Calculated properties

Al$_{6}$CoCuPt (P4mm) by DFT-LDA => calculated band gap 0.0 eV
Co$_{4}$FeMn$_{2}$Ni$_{5}$ (Pmm2) by MEAM (force field) => volume 11 Å³/atom
GaO$_{4}$V (Cmcm), [100] axis strained uniaxially by -1.5% by DD-RSH-CAM => calculated smallest direct gap 6.533 eV
Ca2Hf2Ni11Pd (I4/mmm) by DFT (PBEsol) => net magnetic moment 0.1 μB/atom
AgGa$_{5}$In (P4/mmm), -1.2% equibiaxial strain in (110) by HSEsol+SOC => calculated band gap 0.0 eV
Ba$_{2}$MnN$_{3}$ (P$\bar{1}$) by r2SCAN meta-GGA (remark: doubtful: it includes the strain energy of another functional's geometry) => formation energy -0.9 eV/atom
VPtSe2Te2 (P-6m2) by rev-vdW-DF2 => formation energy -0.1 eV/atom
Ag$_{4}$Mo (I4/m) by DFT (PBEsol) => net magnetic moment 0.5 μB/atom
AsGa$_{2}$In$_{3}$P$_{4}$ (I$\bar{4}$m2), pressure: 6 GPa by HSE06 hybrid DFT => volume 22 Å³/atom
LaAgO3 (Pm-3m) by vdW-DF-cx => density of states within about 0.2 eV of the Fermi level 0.178 states/eV per atom
Co$_{2}$Ni (C2/m) by DFT (PBEsol) => density of states within about 0.2 eV of the Fermi level 1.089 states/eV per atom, spin polarisation near the Fermi level -72.43 %, largest spin moment on one atom 1.651 μB
AlIrLiNb (P$\bar{4}$2m), -0.8% equibiaxial strain in (100) by PET-MAD-S 1.6 (machine-learned potential) => energy relative to the unstrained cell 0.893 meV/atom, mean in-plane stress, positive in tension -1.174 GPa